Simulation summary

Compound, System, Method, Remark, log₁₀ of the barrier-crossing rate constant (s⁻¹) starting from the initial state at 100 °C, log₁₀ of the barrier-crossing rate constant (s⁻¹) starting from the initial state at 200 °C, log₁₀ of the barrier-crossing rate constant (s⁻¹) starting from the initial state at 300 °C, log₁₀ of the barrier-crossing rate constant (s⁻¹) starting from the initial state at 400 °C
a-SiO2 at a surface coverage of 4.1 OH/nm², "reaction O-H* + O-Y(MeCp)2* → (O)2Y(MeCp)* + MeCpH (later ligand exchange; following O-H* + Y(MeCp)3 → O-Y(MeCp)2* + MeCpH; the grafted Y is bonded to one O and one OH of the surface), in-plane supercell area of 1.45 nm²", transition-state theory on HSE06-D3(BJ)//r²SCAN+rVV10 with a ωB97M-V cluster correction, r2SCAN+rVV10 missed its lab check on barriers; one patch of a glass that a learned potential made; the products lie above the transition state, 1.0, 3.3, 4.9, 6.0